PBEsol run on ordered Si0.5Ge0.5O2 (Cmmm, no. 65), V_Ge^0 defect, 24 atoms per supercell (remark: doubtful: the moment doesn't fit the electron count, so bands are partly filled on this k-mesh) finished: total spin moment per cell = 3.096 μB, largest local magnetic moment (spin contribution) = 0.525 μB
SOGGA run on In3 Sr4 Zn1 (P4/mmm, no. 123) (remark: doubtful: it includes the strain energy of another functional's geometry) finished: ΔEf = -0.33 eV per atom